Calculated properties

| Compound | Symmetry | Case | Theory | Remark | Result |
|---|---|---|---|---|---|
| a-Si₃N₄ surface (4.3 NH₂ nm⁻², 4.3 NH nm⁻²) | - | band of the N-H stretch of NH bonded to Hf and Si (one mode per cell) at the reacting site after the step N-H* + Hf(NMe2)4 → N-Hf(NMe2)3* + HNMe2, in-plane cell area of 1.2 nm² | r2SCAN+rVV10 | such values missed their lab check in r2SCAN+rVV10; one small patch, and a learned potential made the glass; the product may have lower forms | harmonic vibrational frequency 3458 cm^-1; anharmonic frequency (Morse estimate) 3300 cm^-1; harmonic wavenumber after deuteration (H → D) 2525 cm^-1 |
| α-gallium nitride | - | Be_Ga–F_N center, charge -1, C1 but nearly Cs symmetry, local vibrational mode: the highest of 4 | HSE06 at r2SCAN's lattice | may lie within the host's longitudinal optical band | harmonic frequency 762 cm^-1 |
| OH-terminated α-cristobalite SiO₂(101) with 4.9 single Si-OH groups per nm² | - | band of the O-H stretch of hydrogen-bonded OH bonded to Si (one mode per cell) at the reacting site before the step Al-O-H* + Hf(NMe2)4 → Al-O-Hf(NMe2)3* + HNMe2 (earlier: AlMe3 monomer binds at O-H and loses Me as CH4, then H2O replaces the grafted group's Me with OH, releasing CH4 (twice)), in-plane cell area of 1.6 nm² | DFT-PBEsol | such values missed their lab check in r2SCAN+rVV10 | harmonic vibrational frequency 2945 cm^-1 |
| otherwise clean Si(111)-2×2 with adatoms | - | band of the bend of GeH bonded to three Si (2 modes per cell) at the reacting site before the step Cl* + H* → HCl(g) (at an adatom and the nearest rest atom (Si-Cl and Ge-H)), 1.5 nm² cell | r2SCAN+rVV10 | - | harmonic band position averaged over modes with intensities as weights 580 cm^-1; harmonic wavenumber after deuteration (H → D) 413 cm^-1 |
| HfO2 | Pca21 | C on O's site next to interstitial H, charge +1, at a 3-fold site of O, C1 symmetry, local vibrational mode: the 3rd highest of 4, a bend or wag of H across its bond to C | DFT (r2SCAN) | - | harmonic frequency 885 cm^-1; harmonic wavenumber ν̃ with the defect's carbon-12 atom replaced by carbon-13 873 cm^-1 |
| amorphous InGaZnO4 with 6.9 OH per nm² | - | band of the bend of OH bonded to Ga (the lower in wavenumber of 2 such; one mode per cell) at the reacting site before the step O-H* + SiMe3(NMe2) → O-SiMe3* + HNMe2, 1.2 nm² cell | rev-vdW-DF2 | such values missed their lab check in r2SCAN+rVV10; one small patch, and a learned potential made the glass | harmonic vibrational frequency 841 cm^-1 |
| hydroxylated α-Al2O3(0001), with 15.3 bridging OH per nm² | - | band of the bend of OH bonded to two Al (the 2nd highest in wavenumber of 4 such; 2 modes per cell) at the reacting site after the step O-H* + MoF6 → O-MoF5* + HF, 1.4 nm² cell | r2SCAN+rVV10 | such values missed their lab check in r2SCAN+rVV10; the product may have lower forms | harmonic band position averaged over modes with intensities as weights 859 cm^-1 |